Computed values

r2SCAN+rVV10 predicts that Ta(NMe2)5 adsorbed on bare monoclinic HfO2(-111) (coverage 0.76 per nm², intact) (remark: partly dissociated, with a bond stretched by over 18%) has a length of the shortest adsorbate-to-surface N-Hf bond of 2.31 Å, a length of the shortest adsorbate-to-surface Ta-O bond of 1.99 Å, a largest Ta-N bond length change upon adsorption of 0.437 Å, a largest C-N bond length change upon adsorption of 0.042 Å and a largest C-H bond length change upon adsorption of -0.010 Å.